Calculated properties

| Formula | Symmetry | Theory | Incompressibility [GPa] |
|---|---|---|---|
| Mg-Ru-In compound MgRuIn | No. 47 | GGA-PBEsol | 95 |